the study of a defect (r2SCAN, against HSE06's band edges) predicts that an antimony-on-sulfur substitution in B3 BeS has a ΔHf of the defect at EF = E_VBM + Eg/2 in its most favorable growth limit of 2.61 eV.
the study of a defect (r2SCAN, against HSE06's band edges) predicts that a copper interstitial defect in GeSi7 [P-43m] has a ΔHf of the defect at EF = E_VBM + Eg/2 in its most favorable growth limit of 1.49 eV and a ΔEf of the interstitial (EF at mid-gap, μ of the pure element) of 1.39 eV.